Calculations on Mo1 Se3 Y1 [No. 156] with PBE+D3(BJ) yield a unit-cell parameter a of 3.947 Å, a c of 9.523 Å, a mass per unit volume of 5.451 g/cm^3, a mean nearest-neighbour distance of 2.555 Å, a shortest Y–neighbor distance in the first coordination shell of 2.735 Å and a longest Y bond length in the first coordination shell of 2.896 Å.

Calculations on Ca1 Mn1 O2 S1 [No. 123] (at 2 GPa) with DFT-LDA yield a unit-cell parameter a of 3.692 Å, a c of 4.599 Å, a mass per unit volume of 4.215 g/cm^3, a mean nearest-neighbour distance of 2.089 Å, a shortest Mn–neighbor distance in the first coordination shell of 1.846 Å and a longest Mn bond length in the first coordination shell of 1.846 Å.